Calculated properties

r2SCAN predicts that the (11-20) surface of HfV3C4 (R-3m) (4.5 Å film) has a density of states N(E) averaged over approximately E_F ± 0.2 eV of 0.521 states/eV per atom. r2SCAN gives a slab model of the (010) surface of VCr (film thickness ~10 Å, {110}-oriented with respect to the parent cubic axes, Fe in place of the outermost Cr) a density of states N(E) averaged over approximately E_F ± 0.2 eV of 0.795 states/eV per atom. PBEsol predicts that a slab model of the (010) surface of TiV6Mo5 (around 13 Å thick, {110} surface in the parent cubic setting) has a density of states N(E) averaged over approximately E_F ± 0.2 eV of 1.131 states/eV per atom. r2SCAN gives the (001) surface of Co2PtNi2 (C2/m) (4.0 Å film) a density of states N(E) averaged over approximately E_F ± 0.2 eV of 1.188 states/eV per atom, a spin polarization near the Fermi level of -72.02 % and a largest atomic spin magnetic moment of 2.155 μ_B.